First-principles data

An O atom (bonded to 1 Ga and 3 Zn; 3.20 Å from the defect) at an O vacancy (charge +2; the missing O was bonded to 1 In, 1 Ga and 2 Zn; nearest metals Ga at 2.2 Å, In at 2.4 Å, Zn at 2.7 Å, Zn at 2.9 Å and Ga at 3.3 Å) in amorphous phase of InGaZnO4 (270 K/ps quench) was studied in r²SCAN (remark: not checked against measurements; a learned potential made the glass; without the cell's charged background, about 0.2 eV higher per unit of positive charge; with the core hole its sign may differ), where its O 1s binding energy shift without final-state effects, relative to the O average in the defect-free film equals 0.46 eV and its initial-state O 1s core-level binding energy shift relative to the same atom in the defect-free structure equals -0.19 eV.